Crystal; Symmetry; Theory; Result
Y-Cu-Zn compound YCuZn₂; Cmcm, orthorhombic; r²SCAN; "mean Bader charge (Y) 1.62 e; mean Bader charge (Cu) -0.77 e; mean Bader charge (Zn) -0.42 e"
NiPS4; P-1; r2SCAN+rVV10; "mean Bader charge (Ni) 0.75 e; mean Bader charge (P) 1.65 e; mean Bader charge (S) -0.60 e"
CoMnCr2O6; R3; r2SCAN+U; "mean Bader charge (Co) 1.42 e; mean Bader charge (Mn) 1.97 e; mean Bader charge (Cr) 1.89 e; mean Bader charge (O) -1.19 e"
SrCa6Sn3N2; Cmmm; r²SCAN; "mean Bader charge (Sr) 1.30 e; mean Bader charge (Ca) 1.35 e; mean Bader charge (Sn) -1.78 e; mean Bader charge (N) -2.05 e"
europium cadmium phosphide Eu₂CdP₂; Cmc2₁, orthorhombic; r2SCAN+rVV10; "mean Bader charge (Eu) 1.34 e; mean Bader charge (Cd) 0.31 e; mean Bader charge (P) -1.50 e"
TaFe2Rh; P4/mmm; r²SCAN; "mean Bader charge (Ta) 1.20 e; mean Bader charge (Fe) -0.04 e; mean Bader charge (Rh) -1.12 e"
Ge2TeSe; R3m; r2SCAN+rVV10; "mean Bader charge (Ge) 0.51 e; mean Bader charge (Te) -0.37 e; mean Bader charge (Se) -0.66 e"
Na₂Co(HPO₃)₂; P2₁2₁2₁, orthorhombic; r2SCAN+U; "mean Bader charge (Na) 0.90 e; mean Bader charge (Co) 1.48 e; mean Bader charge (H) -0.61 e; mean Bader charge (P) 3.67 e; mean Bader charge (O) -1.57 e"
CaAl₂SiO₆; P2₁/c, monoclinic; r²SCAN; "mean Bader charge (Ca) 1.61 e; mean Bader charge (Al) 2.58 e; mean Bader charge (Si) 3.33 e; mean Bader charge (O) -1.68 e"
rubidium lanthanum silver telluride RbLa₂AgTe₄; Cmcm, orthorhombic; r2SCAN+rVV10; "mean Bader charge (Rb) 0.80 e; mean Bader charge (Ag) 0.04 e; mean Bader charge (La) 1.75 e; mean Bader charge (Te) -1.08 e"
body-centered tetragonal zinc monoxide; -; r²SCAN; "mean Bader charge (Zn) 1.29 e; mean Bader charge (O) -1.29 e"
cobalt ruthenium aluminum silicide CoRuAlSi; Pmmm, orthorhombic; r²SCAN; "mean Bader charge (Co) -0.86 e; mean Bader charge (Ru) -1.78 e; mean Bader charge (Al) 2.21 e; mean Bader charge (Si) 0.43 e"
Hf-Zr-Ni compound HfZrNi; Fddd, orthorhombic; r²SCAN; "mean Bader charge (Hf) 0.72 e; mean Bader charge (Zr) 0.77 e; mean Bader charge (Ni) -1.50 e"
NdP5O14; Pmna; r²SCAN; "mean Bader charge (Nd) 2.46 e; mean Bader charge (P) 3.88 e; mean Bader charge (O) -1.56 e"
La-Mg-Zn compound LaMg₄Zn₂; Cmmm, orthorhombic; r²SCAN; "mean Bader charge (La) 1.36 e; mean Bader charge (Mg) 0.79 e; mean Bader charge (Zn) -2.26 e"
Ti-Cu-Zn compound TiCu₄Zn₅; P4/mmm, tetragonal; r²SCAN; "mean Bader charge (Ti) 1.03 e; mean Bader charge (Cu) -0.18 e; mean Bader charge (Zn) -0.06 e"